Calculated properties

DFT (r2SCAN) run on zirconium mononitride [Fm-3m], in biaxial tension in (110), equal strains in the plane, free along its normal (remark: past the first instability in r2SCAN) finished: mean in-plane Cauchy stress at a biaxial strain of 10% = 36.7 GPa, mean in-plane Cauchy stress at a biaxial strain of 12% = 41.0 GPa, mean in-plane Cauchy stress at a biaxial strain of 14% = 44.4 GPa, mean in-plane Cauchy stress at a biaxial strain of 16% = 47.0 GPa, mean in-plane Cauchy stress at a biaxial strain of 18% = 48.9 GPa, mean in-plane Cauchy stress at a biaxial strain of 20% = 50.1 GPa
DFT (PBEsol) run on gallium(III) antimonide [F-43m], in biaxial tension in (100), equal strains in the plane, free along its normal finished: mean in-plane Cauchy stress at a biaxial strain of 0.8% = 0.65 GPa, mean in-plane Cauchy stress at a biaxial strain of 2% = 1.56 GPa, mean in-plane Cauchy stress at a biaxial strain of 4% = 2.88 GPa, mean in-plane Cauchy stress at a biaxial strain of 6% = 3.97 GPa, mean in-plane Cauchy stress at a biaxial strain of 8% = 4.84 GPa, mean in-plane Cauchy stress at a biaxial strain of 10% = 5.45 GPa
RPBE run on GeTe [R3m], polar rhombohedral structure, in biaxial tension in (0001), equal strains in the plane, free along its normal finished: mean in-plane Cauchy stress at a biaxial strain of 0.8% = 0.60 GPa, mean in-plane Cauchy stress at a biaxial strain of 2% = 1.44 GPa
DFT (r2SCAN) run on indium(III) arsenide [F-43m], in biaxial tension in (110), equal strains in the plane, free along its normal finished: mean in-plane Cauchy stress at a biaxial strain of 0.8% = 0.89 GPa, mean in-plane Cauchy stress at a biaxial strain of 2% = 2.18 GPa, mean in-plane Cauchy stress at a biaxial strain of 4% = 4.15 GPa, mean in-plane Cauchy stress at a biaxial strain of 6% = 5.84 GPa, mean in-plane Cauchy stress at a biaxial strain of 8% = 7.21 GPa, mean in-plane Cauchy stress at a biaxial strain of 10% = 8.29 GPa